Formula, Space group, Theory, Density of states within about 0.4 eV of the Fermi level [states/eV per atom]
ZrNi₂Si₂, No. 69, r²SCAN, 0.574